| Formula | Space group | Method | Result |
|---|---|---|---|
| Ag1 K1 La2 S4 | Cmcm | r²SCAN+rVV10 | field gradient Vzz (K) 0.64 ×10²¹ V/m²; field gradient's asymmetry (K) 0.55; quadrupole coupling size (K) 0.928 MHz; highest NQR line (K) 0.487 MHz; field gradient Vzz (Ag) 2.69 ×10²¹ V/m²; field gradient's asymmetry (Ag) 0.96 |
| Au4 Rh1 Sc1 | C2/m | r2SCAN meta-GGA | field gradient Vzz (Sc) 0.57 ×10²¹ V/m²; field gradient's asymmetry (Sc) 0.91; quadrupole coupling size (Sc) 3.01 MHz; highest NQR line (Sc) 0.588 MHz; field gradient Vzz (Rh) 9.58 ×10²¹ V/m²; field gradient's asymmetry (Rh) 0.14 |
| At5 K4 Tl1 | I4/mmm | r²SCAN+rVV10 | field gradient Vzz (Tl) -0.058 ×10²¹ V/m²; field gradient's asymmetry (Tl) 0.00 |
| Mg3 Pd1 | Pmmn | r2SCAN meta-GGA | field gradient Vzz (Pd) 2.12 ×10²¹ V/m²; field gradient's asymmetry (Pd) 0.51; quadrupole coupling size (Pd) 33.9 MHz; highest NQR line (Pd) 9.71 MHz |
| Cu1 Ga5 Mg4 | I4 | r2SCAN meta-GGA | field gradient Vzz (Mg) -1.04 ×10²¹ V/m²; field gradient's asymmetry (Mg) 0.96; quadrupole coupling size (Mg) 5.03 MHz; highest NQR line (Mg) 1.34 MHz; field gradient Vzz (Cu) -3.58 ×10²¹ V/m²; field gradient's asymmetry (Cu) 0.00 |
| Ga10 Ir1 La2 | I4/mmm | r2SCAN meta-GGA | field gradient Vzz (La) 4.48 ×10²¹ V/m²; field gradient's asymmetry (La) 0.00; quadrupole coupling size (La) 22.3 MHz; highest NQR line (La) 4.78 MHz |
| Ga12 Rh1 Y4 | Im-3m | r2SCAN meta-GGA | field gradient Vzz (Y) 3.63 ×10²¹ V/m²; field gradient's asymmetry (Y) 0.00; field gradient Vzz (Rh) 0.00 ×10²¹ V/m² |
| Sc2Pt2In3Al | Cm | r2SCAN meta-GGA | field gradient Vzz (Al) 2.39 ×10²¹ V/m²; field gradient's asymmetry (Al) 0.22; quadrupole coupling size (Al) 8.48 MHz; highest NQR line (Al) 2.52 MHz |